DFT results

DFT-LDA gives 2H-SnS2 (P-3m1, #164) (+1.5% biaxial strain in the (0001) plane) a mean atomic volume of 22.1 Å^3/atom.
MACE-MPA-0 (machine-learned potential) predicts that tetragonal CaPd2P2 (I4/mmm, #139) has a mean atomic volume of 17.0 Å^3/atom.